Calculated properties

layered lithium niobite (11-20), t_film = 4.3 Å; DFT-LDA; work function Φ 3.25 eV
trigonal PdInSn (11-20) (space group P3m1), t_film = 5.1 Å; r²SCAN; work function Φ 4.30 eV
rock-salt ScSb (space group Fm-3m), (001) surface, 8.8 Å film; GGA-PBEsol; work function Φ 4.23 eV
orthorhombic NiGe (space group Pnma), (001) surface, 5.7 Å film; BLYP; work function Φ 3.93 eV
InAl3 (space group Pmmm), (110) surface, 4.8 Å film; GGA-PBE; work function Φ 4.13 eV
tetragonal HfTi4N5 (0 0 1) (space group I4/m), t_film = 6.5 Å; GGA-PBEsol; work function Φ 2.79 eV
KMnFeAs2 (space group Cmme), (110) surface, 4.9 Å film; DFT-LDA; work function Φ 3.81 eV
rhombohedral TiTaC2 (11-20) (space group R-3m), t_film = 7.7 Å; r2SCAN+SOC; work function Φ 3.93 eV